Computed values

Mg6Pd10Cu [P-31m] by r²SCAN => volume-normalized absorption cross section of a small nanosphere in water (400–700 nm) 23 μm²/μm³, volume-normalized absorption cross section of a small nanosphere in water (700–1350 nm) 5.4 μm²/μm³
BaNi2Ga [P6_3/mmc, #194] by r²SCAN => volume-normalized absorption cross section of a small nanosphere in water (400–700 nm) 22 μm²/μm³, volume-normalized absorption cross section of a small nanosphere in water (700–1350 nm) 7.2 μm²/μm³
BaZrBi2 [R-3m, #166] by r2SCAN+rVV10 => volume-normalized absorption cross section of a small nanosphere in water (400–700 nm) 14 μm²/μm³, volume-normalized absorption cross section of a small nanosphere in water (700–1350 nm) 6.5 μm²/μm³
Fe2Co3 [R-3m, #166] by r²SCAN => volume-normalized absorption cross section of a small nanosphere in water (400–700 nm) 14 μm²/μm³, volume-normalized absorption cross section of a small nanosphere in water (700–1350 nm) 5.9 μm²/μm³
Sc2Mg3Ag2 [C2/m] by r²SCAN => volume-normalized absorption cross section of a small nanosphere in water (400–700 nm) 23 μm²/μm³, volume-normalized absorption cross section of a small nanosphere in water (700–1350 nm) 6.1 μm²/μm³
Fe5Pt4Au [P4/mmm, #123] by r²SCAN => volume-normalized absorption cross section of a small nanosphere in water (400–700 nm) 13 μm²/μm³, volume-normalized absorption cross section of a small nanosphere in water (700–1350 nm) 5.7 μm²/μm³
Mg2NiPt [Fm-3m, #225] by r²SCAN => volume-normalized absorption cross section of a small nanosphere in water (400–700 nm) 20 μm²/μm³, volume-normalized absorption cross section of a small nanosphere in water (700–1350 nm) 3.8 μm²/μm³
Sc6ZnP2Se3 [C2/m] by r²SCAN => volume-normalized absorption cross section of a small nanosphere in water (400–700 nm) 19 μm²/μm³, volume-normalized absorption cross section of a small nanosphere in water (700–1350 nm) 11 μm²/μm³
Rb2PaTe3O12 [R-3m, #166] by r²SCAN => volume-normalized absorption cross section of a small nanosphere in water (400–700 nm) 3.0 μm²/μm³, volume-normalized absorption cross section of a small nanosphere in water (700–1350 nm) 8.6 μm²/μm³
Hf2RhGe2 [P4/mbm] by r²SCAN => volume-normalized absorption cross section of a small nanosphere in water (400–700 nm) 11 μm²/μm³, volume-normalized absorption cross section of a small nanosphere in water (700–1350 nm) 3.8 μm²/μm³
Sr5Pd2Zn5 [C2/m, #12] by r²SCAN => volume-normalized absorption cross section of a small nanosphere in water (400–700 nm) 36 μm²/μm³, volume-normalized absorption cross section of a small nanosphere in water (700–1350 nm) 5.7 μm²/μm³
YTa2Ga2 [I4/mmm] by r²SCAN => volume-normalized absorption cross section of a small nanosphere in water (400–700 nm) 14 μm²/μm³, volume-normalized absorption cross section of a small nanosphere in water (700–1350 nm) 8.3 μm²/μm³
Sr2Ir3PtGa4 [P-4m2, #115] by r²SCAN => volume-normalized absorption cross section of a small nanosphere in water (400–700 nm) 18 μm²/μm³, volume-normalized absorption cross section of a small nanosphere in water (700–1350 nm) 4.9 μm²/μm³
Ir3Ge4 [C2/m, #12] by r²SCAN => volume-normalized absorption cross section of a small nanosphere in water (400–700 nm) 11 μm²/μm³, volume-normalized absorption cross section of a small nanosphere in water (700–1350 nm) 7.1 μm²/μm³
RhPtAgSn [F-43m] by r²SCAN => volume-normalized absorption cross section of a small nanosphere in water (400–700 nm) 20 μm²/μm³, volume-normalized absorption cross section of a small nanosphere in water (700–1350 nm) 7.2 μm²/μm³
Ba2BiAs2 [Cmmm] by r2SCAN+rVV10 => volume-normalized absorption cross section of a small nanosphere in water (400–700 nm) 11 μm²/μm³, volume-normalized absorption cross section of a small nanosphere in water (700–1350 nm) 8.3 μm²/μm³